Q: What does r2SCAN+rVV10 give for a loss peak (mostly the bend of OH bonded to Al and Si) in the infrared difference spectrum (after less before, reacting groups only, field normal to the surface, 20 cm-1 line width) of the step Al-O-H* + HfCl4 → Al-O-HfCl3* + HCl (earlier: AlMe3 monomer binds at O-H and loses Me as CH4, then H2O replaces the grafted group's Me with OH, releasing CH4 (twice)) on alpha-cristobalite SiO2 (101) surface carrying 4.9 × 10¹⁴ single silanols/cm² (cell area 1.6 nm²) (remark: not checked against measurements; the product may have lower forms)?
A: The per-cell reduction in infrared intensity IIR, from peak height as a single-line equivalent is 200 km/mol.